compound & case & theory & remark & result \\
\hline
bare TiN(100) slab & reaction Ru(dmbd)(CO)3 → Ru(dmbd)(CO)2* + CO* (Ru(dmbd)(CO)3 = tricarbonyl(2,3-dimethylbutadiene)ruthenium) at a full inhibitor layer of ethanol (bound by EtOH → C2H5O* + ½ H2; 6.7 per nm²), less one molecule per cell,, at a gas pressure of 10 Pa, in a 1.78 nm² simulation cell & transition-state theory on r2SCAN+rVV10 & not checked against measurements; its electronic state is in doubt; with estimated vibrations & Arrhenius activation energy of the reaction from the adsorbed state at 250 °C 1.72 eV; log10 A (s⁻¹), reaction from the adsorbed state, 250 °C 11.8; lg(k/s⁻¹) for the reaction starting from the adsorbed state, 250 °C -4.8; log10 of the site-normalised forward rate (s⁻¹) at 250 °C, reverse step neglected -14.1 \\
a-Al$_2$O$_3$ with a surface OH coverage of 7.2 per nm² & reaction Mo(cht)(CO)3 → Mo(cht)(CO)2* + CO (Mo(cht)(CO)3 = tricarbonyl(cycloheptatriene)molybdenum) at a full inhibitor layer of bis(dimethylamino)dimethylsilane (bound by SiMe2(NMe2)2 + H* → SiC4H12N* + C2H7N; 1.8 per nm²), less one molecule per cell,, at a gas pressure of 10 Pa, in a 1.11 nm² simulation cell & transition-state theory on r2SCAN+rVV10 & not checked against measurements; one patch of a glass that a learned potential made; the slab has a lower form; with estimated vibrations & Arrhenius activation energy of the reaction from the adsorbed state at 250 °C 1.54 eV; log10 A (s⁻¹), reaction from the adsorbed state, 250 °C 13.1; lg(k/s⁻¹) for the reaction starting from the adsorbed state, 250 °C -1.8; decadic logarithm of the reverse reaction rate constant, k in s⁻¹, at 250 °C 7.9; log10 of the reactive sticking coefficient at 250 °C -10.4 \\